DFT (PBEsol) gives cristobalite-type germanium oxide [P4₁2₁2, no. 92] (-2.4% uniaxial deformation along [110], cell otherwise fixed) (remark: doubtful) a hole mass (harmonic mean over directions) of 2.552 m_e.
r2SCAN meta-GGA gives K4Te3Se [Pm] a hole mass (harmonic mean over directions) of 0.619 m_e and a median energy of the optical transitions of 4.684 eV.
TASK gives ScSeF [P6₃mc, no. 186] a hole mass (harmonic mean over directions) of 1.790 m_e.
TASK gives SrSbO₃ [C2/m, no. 12] (remark: doubtful) a hole mass (harmonic mean over directions) of 0.817 m_e.
r2SCAN meta-GGA predicts that Hf₃Ba₄O₁₀ [I4/mmm, no. 139] (-3% strain applied along the [001] axis) (remark: doubtful) has a hole mass (harmonic mean over directions) of 1.508 m_e.
DFT-LDA gives NaCuC2 [P4/mmm] a hole mass (harmonic mean over directions) of 1.678 m_e.
r2SCAN meta-GGA predicts that Rb2InBiCl6 [R3] has a hole mass (harmonic mean over directions) of 0.349 m_e.
TM predicts that PtCsO₆I [P312, no. 149] (remark: doubtful) has a hole mass (harmonic mean over directions) of 9.005 m_e.
DFT-LDA gives krypton (Kr) [P6₃/mmc, no. 194] (at p = 8 GPa) a hole mass (harmonic mean over directions) of 0.923 m_e.
HSE06 hybrid DFT predicts that Na2GeBr3Cl2I [Cm] (remark: doubtful) has a hole mass (harmonic mean over directions) of 1.251 m_e.
mTASK gives Li2MgCdN2 [R3m] a hole mass (harmonic mean over directions) of 0.652 m_e.
EV93 predicts that C₆H₁₈SSi₂ [C2/c, no. 15] (at p = 4 GPa) (remark: doubtful) has a hole mass (harmonic mean over directions) of 3.882 m_e.
r2SCAN meta-GGA gives cubic calcium metasilicate perovskite (-0.75% (001) biaxial strain) a hole mass (harmonic mean over directions) of 0.898 m_e, an energy relative to the unstrained cell of 1.516 meV/atom and a mean in-plane stress, positive in tension of -3.201 GPa.
MS-PBEl gives HfBa₂STe₂Se [Immm, no. 71] a hole mass (harmonic mean over directions) of 0.365 m_e.
DFT-LDA gives CoVSi [F4̄3m, no. 216] a hole mass (harmonic mean over directions) of 0.644 m_e.
r2SCAN meta-GGA predicts that GeTiO3 [P4mm] (at 4 GPa) has a hole mass (harmonic mean over directions) of 0.591 m_e.
DFT (PBEsol) gives TlZnN₃O₆ [R3, no. 146] (remark: doubtful) a hole mass (harmonic mean over directions) of 1.476 m_e.
DFT (PBEsol) gives CuAuK₄AsP [Cm, no. 8] (at p = 1 GPa) (remark: doubtful) a hole mass (harmonic mean over directions) of 1.867 m_e.
HLE17 predicts that monoclinic zirconium oxide (applied [100]–[010] shear of +6.75%) (remark: doubtful) has a hole mass (harmonic mean over directions) of 2.503 m_e.
rev-vdW-DF2 gives CuNCO [P21/m] (-0.75% biaxial strain in the (001) plane) (remark: doubtful: it relaxed to a cell whose proportions differ from the given one's by over 8%) a hole mass (harmonic mean over directions) of 1.656 m_e, an energy relative to the unstrained cell of 0.023 meV/atom and a mean in-plane stress, positive in tension of -0.156 GPa.
rVV10 gives TiZrS₆ [P1̄, no. 2] a hole mass (harmonic mean over directions) of 0.762 m_e.
r2SCAN meta-GGA gives CuS₂O₇ [P1̄, no. 2] (remark: doubtful) a hole mass (harmonic mean over directions) of 4.282 m_e.
HLE17 gives K2CaTa2O7 [I4/mmm] (remark: doubtful) a hole mass (harmonic mean over directions) of 2.587 m_e.
rMS-RPBEl gives carbon dioxide (CO₂) [P4₂/mnm, no. 136] (remark: doubtful) a hole mass (harmonic mean over directions) of 3.223 m_e.
PBEsol+D3(BJ) predicts that COSe [R3m, no. 160] has a hole mass (harmonic mean over directions) of 2.874 m_e.
In experiments on unstrained SiC (6H, P63mc), the hole mass is 1 m_e (single overall value). GFN1-xTB (tight binding) predicts that 87R-silicon carbide [R3m, no. 160] (+2.4% (0001) biaxial strain) (remark: doubtful: the result may have an error that comes from the set-up or the analysis) has a hole mass (harmonic mean over directions) of 0.895 m_e.
rev-vdW-DF2 predicts that Ge₂AlTaO₆ [R3̄, no. 148] has a hole mass (harmonic mean over directions) of 0.630 m_e.
vdW-DF-cx gives magnesium selenide (MgSe) [R3̄m, no. 166] a hole mass (harmonic mean over directions) of 0.904 m_e.
rVV10 predicts that CCl2F3I [Cmce] (-1.2% uniaxial strain along [001]) has a hole mass (harmonic mean over directions) of 1.297 m_e, an energy relative to the unstrained cell of 0.035 meV/atom and a uniaxial stress, positive in tension of -0.086 GPa.
DFT (PBEsol) predicts that CdRb₂CsF₅ [Immm, no. 71] (-0.75% (100) biaxial strain) (remark: doubtful) has a hole mass (harmonic mean over directions) of 1.934 m_e.
r2SCAN meta-GGA gives AuCsTe [Cmcm, no. 63] a hole mass (harmonic mean over directions) of 0.683 m_e.
DFT (PBEsol) gives AlGa₅P₅As [P3m1, no. 156] a hole mass (harmonic mean over directions) of 0.244 m_e.